DFT results

GGA-PBEsol run on ordered Sc0.75In0.25N (I4/mmm), at 4.5 GPa finished: calculated bandgap energy = 0.47 eV